Simulation summary

Compound & Space group & System & Theory & Remark & Mean phonon scattering rate at 300 K (1 THz) [ns⁻¹] & Mean phonon scattering rate at 300 K (1.5 THz) [ns⁻¹] & Mean phonon scattering rate at 300 K (2 THz) [ns⁻¹] & Mean phonon scattering rate at 300 K (3 THz) [ns⁻¹] & Mean phonon scattering rate at 300 K (4 THz) [ns⁻¹] \\
\hline
ZnInGaO4 & R3m & ordered model & PBEsol (partly with r2SCAN force constants) + 3- and 4-phonon and isotope scattering & not checked against measurements; the real, disordered material conducts heat much less well & 8.2 & 23 & 40 & 130 & 190 \\